First-principles data

Sr4SbBiO (I4mm) was studied in GGA-PBEsol, where its c13 equals 22.08 GPa, its c33 equals 59.39 GPa, its c44 equals 23.23 GPa, its Poisson's ratio (Voigt–Reuss–Hill average) equals 0.228, its aggregate compressional wave velocity VP equals 3.724 km s⁻¹ and its vt (polycrystal) equals 2.212 km s⁻¹. MgBeZn4Se6 (No. 156) was studied in GGA-PBEsol, where its c13 equals 38.04 GPa, its c33 equals 119.9 GPa, its c44 equals 21.99 GPa, its Poisson's ratio (Voigt–Reuss–Hill average) equals 0.315, its aggregate compressional wave velocity VP equals 4.519 km s⁻¹ and its vt (polycrystal) equals 2.349 km s⁻¹.